Calculated properties

Co-Ni-Ru-Al compound CoNi4Ru2Al4 (P3m1), [11-20]–[1-100] shear strain: +0.75%
functional: DFT-PBEsol
density of states within about 0.4 eV of the Fermi level: 0.947 states/eV per atom
spin polarisation near the Fermi level: -8.87 %
largest spin moment on one atom: 0.298 μB
energy relative to the unstrained cell: 0.146 meV/atom
shear stress: 0.494 GPa

strontium calcium silicide Sr3Ca3Si10 (C2)
functional: DFT-PBEsol
density of states within about 0.4 eV of the Fermi level: 0.346 states/eV per atom

Nb2Re2Se5Te3 (P3m1)
functional: DFT-HSE06
density of states within about 0.4 eV of the Fermi level: 0.338 states/eV per atom
spin polarisation near the Fermi level: 17.32 %

W3Zn3O8 (R-3m)
functional: DFT-PBEsol
density of states within about 0.4 eV of the Fermi level: 0.276 states/eV per atom

La8As2Te4SeS (C2/m)
functional: DFT-HSE06
density of states within about 0.4 eV of the Fermi level: 0.361 states/eV per atom

Sc8Pt4Cu2ZnCd (P2/m)
functional: rev-vdW-DF2
density of states within about 0.4 eV of the Fermi level: 0.668 states/eV per atom

Pt2NiAgCo8 (P2/m)
functional: DFT-PBEsol
density of states within about 0.4 eV of the Fermi level: 1.090 states/eV per atom
spin polarisation near the Fermi level: -63.43 %
largest spin moment on one atom: 1.769 μB

tin titanium selenide SnTiSe4 (P-42c), under 1.5 GPa
functional: DFT-PBEsol
density of states within about 0.4 eV of the Fermi level: 0.256 states/eV per atom

Co-Pt compound CoPt3 (C2/m), up-down-up-down spin configuration
functional: SOGGA11
density of states within about 0.4 eV of the Fermi level: 1.553 states/eV per atom
largest spin moment on one atom: 1.780 μB
energy relative to the parallel start: 203.0 meV per Co atom
measured: CoPt3 (L1_2 ordered, Pm-3m): ordered moment 1.64 μB (for Co, bulk, chemically ordered, polarized neutron scattering)

Fe-Co-Pt compound Fe2Co7Pt3 (Cm), -3% (001) biaxial strain
functional: DFT-HSE06
remark: doubtful: the cells may be in different spin or electronic states, so their differences needn't come from the stated change
density of states within about 0.4 eV of the Fermi level: 0.317 states/eV per atom
spin polarisation near the Fermi level: -32.66 %
largest spin moment on one atom: 3.347 μB

niobium tungsten selenide Nb4WSe10 (R3m), +3% (0001) biaxial strain
functional: rVV10
density of states within about 0.4 eV of the Fermi level: 0.653 states/eV per atom
energy relative to the unstrained cell: 21.04 meV/atom
mean in-plane stress, positive in tension: 4.831 GPa

Cr-Au compound CrAu5 (C2/m), uniaxial [001] strain of +1%
functional: DFT-PBEsol
density of states within about 0.4 eV of the Fermi level: 0.436 states/eV per atom
largest spin moment on one atom: 3.534 μB
energy relative to the unstrained cell: 0.587 meV/atom
uniaxial stress, positive in tension: 1.256 GPa

Sb5GaP5As (Pmm2), lattice parameters set to In5GaP5As values
functional: DFT-r2SCAN
density of states within about 0.4 eV of the Fermi level: 0.466 states/eV per atom

cobalt nickel silicide Co3Ni5Si4 (P3m1)
functional: BEEF-vdW
density of states within about 0.4 eV of the Fermi level: 0.676 states/eV per atom
spin polarisation near the Fermi level: -5.14 %
largest spin moment on one atom: 0.300 μB

plutonium ruthenium silicide PuRu2Si2 (Fmmm), +3.6% (001) biaxial strain
functional: MVS
remark: not the ground state
density of states within about 0.4 eV of the Fermi level: 0.526 states/eV per atom
largest spin moment on one atom: 4.881 μB

cobalt nickel silicide CoNiSi2 (Pmn21), [010]–[001] shear strain: +1.8%
functional: DFT-r2SCAN
density of states within about 0.4 eV of the Fermi level: 0.383 states/eV per atom
energy relative to the unstrained cell: 1.826 meV/atom
shear stress: 2.788 GPa